Formula & Space group & System & Functional & Quantum efficiency at 1550 nm [%] & Saturation current density [A/cm²] \\
\hline
Hg2ZnS3 & Imm2 & wavelength: 1550, thickness: 1000, diameter: 20, bias: 1, gap: own, bands: hse06 & a photodiode's simulation (drift-diffusion, with r2SCAN+rVV10's gap, HSE06's carriers and r2SCAN+rVV10's spectrum) & 88 & 460.2 \\